Calculated properties

## low-density a-InGaZnO4 (ρ = 5.53 g/cm³), O atom (bonded to 2 In and 2 Ga; 2.75 Å from the defect) at an O vacancy holding one H (charge -1; as H on metal; the missing O was bonded to 1 In and 2 Ga; nearest metals Ga at 1.6 Å, In at 2.1 Å, Ga at 2.5 Å, Zn at 3.4 Å and In at 3.5 Å)
r²SCAN results
remark: not checked against measurements; a learned potential made the glass; metals trap two of the electrons, and in HSE06 such forms are almost never as stable as charge +1; includes a lasting rearrangement of the glass; without the cell's charged background, about 0.2 eV higher per unit of positive charge; with the core hole its sign may differ
O 1s XPS binding energy shift (initial-state approximation) referenced to the mean of all O sites in the defect-free film: 0.24 eV
initial-state O 1s core-level shift (CLS) from the same atom's binding energy in the pristine structure: -0.08 eV